Calculated properties

Compound; Space group; Theory; Result
Rh2Zn2Ga; P4/mbm, tetragonal; r²SCAN; "reflectance at a wavelength of 450 nm 44 %; reflectance at a wavelength of 550 nm 48 %; reflectance at a wavelength of 633 nm 53 %; reflectance at a wavelength of 650 nm 56 %"
Ra2BiCmO6; C2/m; r²SCAN; "zz component of the Ra electric-field-gradient tensor in its principal axis system -3.24 ×10²¹ V/m²; Ra quadrupolar asymmetry parameter ηQ 0.65; zz component of the Bi electric-field-gradient tensor in its principal axis system 0.34 ×10²¹ V/m²; Bi quadrupolar asymmetry parameter ηQ 0.61; Bi quadrupolar coupling constant CQ (absolute value) 3.45 MHz; highest nuclear quadrupole resonance frequency of bismuth 0.557 MHz"
Sc2OsPt; Fm-3m, cubic; r²SCAN; "C_abs/V of a small sphere in water (400–700 nm) 21 μm²/μm³; C_abs/V of a small sphere in water (700–1350 nm) 3.8 μm²/μm³"
titanium; Cmcm, orthorhombic; r²SCAN; "imaginary part of the interband dielectric function at 3 eV 17; imaginary part of the interband dielectric function at 5 eV 6.6"